Compound	Theory	Result
Pmc21 ScAlN2(010) [wurtzite (10-10)] on I-42m Zr3GeO8(001)	r²SCAN+rVV10 with HSE06 band edges	hole barrier from ScAlN₂ into Zr₃GeO₈ 2.24 eV; electron barrier from Zr₃GeO₈ into ScAlN₂ 0.73 eV
Cu₂SiS₃ (010)/CdCN₂ (011̄2) junction	r²SCAN+rVV10 with HSE06 band edges	hole barrier from Cu₂SiS₃ into CdCN₂ 1.20 eV; electron barrier from CdCN₂ into Cu₂SiS₃ 0.11 eV